Computed values

| Crystal | Space group | Case | Theory | Remark | Surface energy per unit area [J m⁻²] |
|---|---|---|---|---|---|
| GeSi<sub>2</sub>N<sub>4</sub> | #11 | (0 1 0) surface plane, 7.4 Å film | PET-OMat-S (machine-learned potential) | - | 2.41 |
| AgCuI<sub>2</sub> | #156 | (11-20) surface plane, 4.3 Å film | GGA-PBEsol | - | 0.12 |
| K<sub>5</sub>Ba<sub>2</sub>Sb<sub>3</sub> | #139 | (1 0 0) surface plane, 8.7 Å film | GGA-PBEsol | - | 0.35 |
| L12 LiAl<sub>3</sub> | - | (1 1 1) surface plane, 11.6 Å film | PET-MAD-S 1.6 (machine-learned potential) | - | 0.84 |
| Au4Ag | R-3m | (10-11) surface, 10.1 Å film | PBE+D4 | doubtful: it includes the strain energy of another functional's geometry | 1.48 |
| RuIr | #166 | (11-20) surface plane, 4.0 Å film | DFT-LDA | doubtful: it includes the strain energy of another functional's geometry | 3.75 |
| HfO<sub>2</sub> (hafnium dioxide) | #137 | (1 0 0) surface plane, 14.2 Å film | GGA-PBE | doubtful: it includes the strain energy of another functional's geometry | 1.02 |
| CoCu<sub>3</sub> | #221 | (1 1 1) surface plane, 8.2 Å film | revPBE | doubtful: it includes the strain energy of another functional's geometry | 1.62 |